When Hf3Co2PtGe3 [Amm2] is calculated with PBEsol (remark: doubtful: the cell and its end members may not have kept one structure), the energy of mixing from HfPtGe and HfCoGe in the P-62m structure is -6.693 meV/atom.